Simulation summary

| Crystal | Space group | Case | Functional | Remark | γ<sub>surf</sub> [J/m2] |
|---|---|---|---|---|---|
| CrCS | Pmn2<sub>1</sub> | (100) slab, thickness t = 7.2 Å | WC | doubtful: it includes the strain energy of another functional's geometry | 1.01 |